Simulation summary

1. the reaction Rh(EtCp)(CO)2(g) + 37/4 O2(g) → Rh(s) + 7 CO2(g) + 2 CO(g) + 9/2 H2O(g): r2SCAN+rVV10//rev-vdW-DF2 (remark: this method missed its lab check, putting depositions too far uphill) electronic reaction energy -36.23 eV, reaction free energy with each gas at 1 bar (200 °C) -38.08 eV, reaction free energy with each gas at 1 bar (300 °C) -38.49 eV, reaction free energy with each gas at 1 bar (400 °C) -38.90 eV
2. overall reaction Mo(PF3)6(g) + 9 N2H4(g) → Mo(s) + 9 N2(g) + 6 PH3(g) + 18 HF(g): rev-vdW-DF2 (remark: this method missed its lab check, putting depositions too far uphill) electronic reaction energy 9.56 eV, reaction free energy with each gas at 1 bar (200 °C) -9.83 eV, reaction free energy with each gas at 1 bar (300 °C) -13.20 eV, reaction free energy with each gas at 1 bar (400 °C) -16.59 eV
3. the reaction Ru(acac)3(g) + 3/4 AlH3(N(CH3)3)(g) → Ru(s) + 3/4 AlH3(g) + Hacac(g) + 19/4 C2H4(g) + 2 CO2(g) + 3/4 HCN(g), Hacac: acetylacetone (enol), acac: acetylacetonate: optB88-vdW//rev-vdW-DF2 (remark: this method missed its lab check, putting depositions too far uphill) electronic reaction energy 4.99 eV, reaction free energy with each gas at 1 bar (200 °C) -1.31 eV, reaction free energy with each gas at 1 bar (300 °C) -2.49 eV, reaction free energy with each gas at 1 bar (400 °C) -3.65 eV
4. reaction Ir(EtCp)(chd)(g) + 13 (CH3)2NNH2(g) → Ir(s) + 13 CH3NCH2(g) + 13 HCN(g) + 43/2 H2(g), chd: 1,3-cyclohexadiene: r2SCAN+rVV10//rev-vdW-DF2 (remark: this method missed its lab check, putting depositions too far uphill) electronic reaction energy 27.33 eV, reaction free energy with each gas at 1 bar (200 °C) -2.40 eV, reaction free energy with each gas at 1 bar (300 °C) -7.28 eV, reaction free energy with each gas at 1 bar (400 °C) -12.24 eV